[r2SCAN+rVV10] clean Si(001)-2×1, band of the symmetric Si-H stretch of SiH2 bonded to C and Ge (one mode per cell) at the reacting site after the step SiH3CH3(g) → SiH2CH3* + H* (at neighbouring atoms of two dimers in one row (bare Ge and bare Ge)), 2.4 nm² cell (remark: not checked against measurements; this method's intensities are noisy on Si and Ge, and weak ones by twofold or more; the product may have lower forms): IR band intensity per simulation cell (electric field along the surface normal) = 24 km/mol
[PBEsol] a-SiO2 surface at a coverage of 4.1 OH/nm², band of the bend of OH bonded to Si (the lower in wavenumber of 2 such; one mode per cell) at the reacting site after the step O-H* + SiMe3(NMe2) → O-SiMe2(NMe2)* + CH4, in-plane cell area of 1.5 nm² (remark: not checked against measurements; one small patch, and a learned potential made the glass; the product may have lower forms): IR band intensity per simulation cell (electric field along the surface normal) = 14 km/mol